With r2SCAN, we obtain for hexagonal ZrRuSi (P-62m) a lattice constant a of 6.680 Å, a lattice constant c of 3.697 Å, a density of 7.683 g/cm³ and a mean distance to the nearest neighbour of 2.579 Å. Experimentally, it has a = 6.684, c = 3.672 Å (Fe2P type, 298 K).